Computed values

When the (100) surface plane of PdGa3 (Cmcm) (6.8 Å thick) is calculated with DFT-HSE06, the computed bandgap is 0.0 eV.